DFT results

Calculations on a surface N atom (bonded to 3 Si; 2.8 Å below the surface's top heavy atom; one of 12 alike) of β-Si$_3$N$_4$(0001) surface with 6.0 OH and 6.0 NH groups per nm² with r2SCAN+rVV10 (remark: the surface is metastable, as it has a lower form) yield a shortest bond length N-Si of 1.73 Å and a longest bond length N-Si of 1.74 Å.